Calculated properties

crystal; symmetry; case; theory; result
SrCaScAgTe4; P2/m; -; PBEsol; E_form -1.15 eV per atom
gallium aluminum antimonide GaAlSb2; Pca2_1, no. 29; (100) face, 15.0 Å thin film; r²SCAN; ionisation energy 4.71 eV
Au-In-Sn compound Au3In5Sn; Imm2, no. 44; -; MACE-MPA-0 (machine-learned potential); minimum optical phonon frequency ω_min at the Γ point (imaginary modes negative) 44.08 cm^-1
Pt3SSe3Te2; Cm, no. 8; -; r2SCAN+D3(BJ); electronic DOS in a window of about ±0.4 eV centered on the Fermi energy 0.216 states/eV per atom